First-principles data

With r2SCAN+rVV10, we obtain for zb-GaN:Ca,Ti with Ca on 8.33% and Ti on 8.33% of cation sites (relaxed lattice parameters and positions (zero stress), one Ga40Ca4Ti4N48 SQS, no configurational averaging) a mean Bader charge of Ga of 1.64 e, a mean Bader charge of Ti of 2.02 e, a mean Bader charge of Ca of 1.44 e and a mean Bader charge of N of -1.65 e.

Calculations on polar o-HfO2 co-doped on the cation sublattice with Ga (12.5%) and Ta (12.5%) (relaxed lattice parameters and positions (zero stress), one Hf24Ga4Ta4O64 SQS, no configurational averaging) with r2SCAN+rVV10 yield a mean Bader charge of Ga of 2.02 e, a mean Bader charge of Hf of 2.73 e, a mean Bader charge of Ta of 3.04 e and a mean Bader charge of O of -1.34 e.

Calculations on wurtzite GaN alloyed with Y at 8.33% of the cation sites ((0001) epitaxial film, -2% biaxial strain, alloy modeled by one Ga44Y4N48 SQS) with r2SCAN+rVV10 yield a mean Bader charge of Ga of 1.66 e, a mean Bader charge of Y of 1.98 e and a mean Bader charge of N of -1.69 e.

With r2SCAN+rVV10, we obtain for polar orthorhombic (Pca21) ZrO2 with Ga on 6.25% of the cation sites and compensating vacancies on 1.56% of the O sites (stress-free, one quasi-random Zr30Ga2O63 cell) a mean Bader charge of Ga of 2.01 e, a mean Bader charge of Zr of 2.69 e and a mean Bader charge of O of -1.34 e.

With r2SCAN+rVV10, we obtain for wurtzite GaN with La on 16.7% of the cation sites ((0001) film at +2% biaxial strain, one quasi-random Ga40La8N48 cell) a mean Bader charge of Ga of 1.61 e, a mean Bader charge of La of 1.87 e and a mean Bader charge of N of -1.66 e.

Calculations on wurtzite GaN with La on 33.3% of the cation sites ((0001) film at -3% biaxial strain, one quasi-random Ga32La16N48 cell) with r2SCAN+rVV10 yield a mean Bader charge of Ga of 1.59 e, a mean Bader charge of La of 1.83 e and a mean Bader charge of N of -1.67 e.

Calculations on O-doped rock-salt (Fm3̄m) GaN with 6.25% O on the anion sublattice and 2.08% charge-compensating vacancies on the cation sublattice (Ga47N45O3 periodic cell, no epitaxial constraint, relaxed lattice) with r2SCAN+rVV10 yield a mean Bader charge of Ga of 1.77 e, a mean Bader charge of N of -1.76 e and a mean Bader charge of O of -1.39 e.

With r2SCAN+rVV10, we obtain for wurtzite Ga0.75Sc0.25N with In on 8.33% of the cation sites (stress-free, one quasi-random Ga32Sc12In4N48 cell) a mean Bader charge of Ga of 1.65 e, a mean Bader charge of In of 1.55 e, a mean Bader charge of Sc of 1.90 e and a mean Bader charge of N of -1.70 e.

Calculations on Ga-doped polar orthorhombic Hf0.5Zr0.5O2 (Pca2₁) with Ga on 6.25% of cation sites and charge-compensating vacancies on 1.56% of O sites (polar-phase (001) in-plane lattice, ε∥ = -1%, this phase in its lowest-energy epitaxial orientation, single quasirandom Hf15Zr15Ga2O63 supercell) with r2SCAN+rVV10 yield a mean Bader charge of Ga of 2.01 e, a mean Bader charge of Hf of 2.73 e, a mean Bader charge of Zr of 2.68 e and a mean Bader charge of O of -1.35 e.

Calculations on sphalerite-type Ga0.75Sc0.25N with B occupying 2.08% of the cation sublattice (relaxed lattice parameters and positions (zero stress), one Ga35Sc12BN48 SQS, no configurational averaging) with r2SCAN+rVV10 yield a mean Bader charge of Ga of 1.62 e, a mean Bader charge of Sc of 1.88 e, a mean Bader charge of B of 2.19 e and a mean Bader charge of N of -1.70 e.

Calculations on wurtzite Al0.67Sc0.33N alloyed with Ga at 50% of the cation sites (relaxed lattice parameters and positions (zero stress), one Ga24Sc16Al8N48 SQS, no configurational averaging) with r2SCAN+rVV10 yield a mean Bader charge of Ga of 1.64 e, a mean Bader charge of Al of 2.49 e, a mean Bader charge of Sc of 1.89 e and a mean Bader charge of N of -1.87 e.

Calculations on vacancy-compensated Zn-doped zinc-blende GaN (6.25% of cation sites substituted, 2.08% of N sites vacant) (relaxed lattice parameters and positions (zero stress), one Ga45Zn3N47 SQS, no configurational averaging) with r2SCAN+rVV10 yield a mean Bader charge of Ga of 1.65 e, a mean Bader charge of Zn of 1.04 e and a mean Bader charge of N of -1.64 e.

With r2SCAN+rVV10, we obtain for (Be, Sn) co-doped layered hexagonal GaN with 16.7% Be and 16.7% Sn on the cation sites, layers held flat (relaxed lattice parameters and positions (zero stress), one Ga32Be8Sn8N48 SQS, no configurational averaging) a mean Bader charge of Ga of 1.68 e, a mean Bader charge of Be of 1.74 e, a mean Bader charge of Sn of 2.12 e and a mean Bader charge of N of -1.76 e.

Calculations on tetragonal (P42/nmc) HfO2 with Ga on 12.5% of the cation sites and Nb on 12.5% of the cation sites (stress-free, one quasi-random Hf24Ga4Nb4O64 cell) with r2SCAN+rVV10 (remark: the tetragonal cell is distorted, and is tetragonal only on average) yield a mean Bader charge of Ga of 2.02 e, a mean Bader charge of Hf of 2.73 e, a mean Bader charge of Nb of 2.87 e and a mean Bader charge of O of -1.33 e.

Calculations on wurtzite GaN alloyed with Sc at 16.7% of the cation sites ((0001) epitaxial film, +2% biaxial strain, alloy modeled by one Ga40Sc8N48 SQS) with r2SCAN+rVV10 yield a mean Bader charge of Ga of 1.65 e, a mean Bader charge of Sc of 1.91 e and a mean Bader charge of N of -1.69 e.

With r²SCAN, we obtain for a random zinc-blende In0.25Ga0.75P alloy a mean Bader charge of Ga of 0.92 e, a mean Bader charge of In of 0.96 e and a mean Bader charge of P of -0.93 e.

Calculations on wurtzite GaN alloyed with Sc at 33.3% of the cation sites ((0001) epitaxial film, -1% biaxial strain, alloy modeled by one Ga32Sc16N48 SQS) with r2SCAN+rVV10 yield a mean Bader charge of Ga of 1.65 e, a mean Bader charge of Sc of 1.88 e and a mean Bader charge of N of -1.73 e.

With r2SCAN+rVV10, we obtain for wurtzite GaN alloyed with Er at 33.3% of the cation sites (relaxed lattice parameters and positions (zero stress), one Ga32Er16N48 SQS, no configurational averaging) a mean Bader charge of Ga of 1.62 e, a mean Bader charge of Er of 1.91 e and a mean Bader charge of N of -1.72 e.

Calculations on wurtzite GaN with B on 16.7% of the cation sites ((0001) film at +1% biaxial strain, one quasi-random Ga40B8N48 cell) with r2SCAN+rVV10 yield a mean Bader charge of Ga of 1.66 e, a mean Bader charge of B of 2.19 e and a mean Bader charge of N of -1.75 e.

With r2SCAN+rVV10, we obtain for ZrO2 (polar orthorhombic, No. 29) doped with Ga on 3.12% of cation sites and F on 1.56% of anion sites (relaxed lattice parameters and positions (zero stress), one Zr31GaO63F SQS, no configurational averaging) a mean Bader charge of Ga of 2.01 e, a mean Bader charge of Zr of 2.69 e, a mean Bader charge of O of -1.34 e and a mean Bader charge of F of -0.80 e.

Calculations on Y-substituted GaN in the layered hexagonal phase, kept flat, with Y at 33.3% cation-site occupancy (Ga32Y16N48 SQS supercell, one configuration, coherent with wurtzite (0001) at -1% biaxial strain) with r2SCAN+rVV10 yield a mean Bader charge of Ga of 1.61 e, a mean Bader charge of Y of 1.98 e and a mean Bader charge of N of -1.74 e.

With r2SCAN+rVV10, we obtain for Mg and Ti co-doped wurtzite GaN (8.33% and 8.33% of cation sites, respectively) ((0001) epitaxial film, -2% biaxial strain, alloy modeled by one Ga40Mg4Ti4N48 SQS) a mean Bader charge of Ga of 1.67 e, a mean Bader charge of Mg of 1.69 e, a mean Bader charge of Ti of 2.04 e and a mean Bader charge of N of -1.70 e.

Calculations on GaN in the layered hexagonal phase, with the layers constrained to be flat (lattice-matched in plane to wurtzite (0001), biaxially strained by -3%) with r2SCAN+rVV10 yield a mean Bader charge of Ga of 1.65 e and a mean Bader charge of N of -1.65 e.

Calculations on zb-GaN:Ca,Ta with Ca on 8.33% and Ta on 4.17% of cation sites (relaxed lattice parameters and positions (zero stress), one Ga42Ca4Ta2N48 SQS, no configurational averaging) with r2SCAN+rVV10 yield a mean Bader charge of Ga of 1.64 e, a mean Bader charge of Ta of 2.49 e, a mean Bader charge of Ca of 1.44 e and a mean Bader charge of N of -1.66 e.

With r2SCAN+rVV10, we obtain for titanium-doped rocksalt GaN, dopant site fraction 18.8%, compensating cation-vacancy site fraction 6.25% (relaxed lattice parameters and positions (zero stress), one Ga36Ti9N48 SQS, no configurational averaging) a mean Bader charge of Ga of 1.75 e, a mean Bader charge of Ti of 2.09 e and a mean Bader charge of N of -1.70 e.

With r2SCAN+rVV10, we obtain for (Zn, Si) co-doped layered hexagonal GaN with 4.17% Zn and 4.17% Si on the cation sites, layers held flat (relaxed lattice parameters and positions (zero stress), one Ga44Zn2Si2N48 SQS, no configurational averaging) a mean Bader charge of Ga of 1.71 e, a mean Bader charge of Zn of 1.14 e, a mean Bader charge of Si of 3.12 e and a mean Bader charge of N of -1.74 e.

With r2SCAN+rVV10, we obtain for GaN in the flat-layer P6_3/mmc-type hexagonal structure (planarity imposed), cation sites 12.5% occupied by Ti and 4.17% vacant for charge neutrality (relaxed lattice parameters and positions (zero stress), one Ga40Ti6N48 SQS, no configurational averaging) a mean Bader charge of Ga of 1.71 e, a mean Bader charge of Ti of 2.06 e and a mean Bader charge of N of -1.68 e.

With r²SCAN, we obtain for a random zinc-blende Ga0.25Al0.75Sb alloy a mean Bader charge of Ga of 0.40 e, a mean Bader charge of Al of 1.83 e and a mean Bader charge of Sb of -1.47 e.

With r2SCAN+rVV10, we obtain for Sc-substituted GaN in the layered hexagonal phase, kept flat, with Sc at 25% cation-site occupancy (Ga36Sc12N48 SQS supercell, one configuration, coherent with wurtzite (0001) at 0% biaxial strain) a mean Bader charge of Ga of 1.69 e, a mean Bader charge of Sc of 1.88 e and a mean Bader charge of N of -1.73 e.

Calculations on La-substituted GaN in the layered hexagonal phase, kept flat, with La at 33.3% cation-site occupancy (relaxed lattice parameters and positions (zero stress), one Ga32La16N48 SQS, no configurational averaging) with r2SCAN+rVV10 yield a mean Bader charge of Ga of 1.57 e, a mean Bader charge of La of 1.86 e and a mean Bader charge of N of -1.67 e.

With r2SCAN+rVV10, we obtain for Lu-substituted GaN in the layered hexagonal phase, kept flat, with Lu at 16.7% cation-site occupancy (Ga40Lu8N48 SQS supercell, one configuration, coherent with wurtzite (0001) at -3% biaxial strain) a mean Bader charge of Ga of 1.62 e, a mean Bader charge of Lu of 1.98 e and a mean Bader charge of N of -1.68 e.

Calculations on Sr and Zr co-doped wurtzite GaN (8.33% and 8.33% of cation sites, respectively) (relaxed lattice parameters and positions (zero stress), one Ga40Sr4Zr4N48 SQS, no configurational averaging) with r2SCAN+rVV10 yield a mean Bader charge of Ga of 1.64 e, a mean Bader charge of Sr of 1.45 e, a mean Bader charge of Zr of 2.31 e and a mean Bader charge of N of -1.68 e.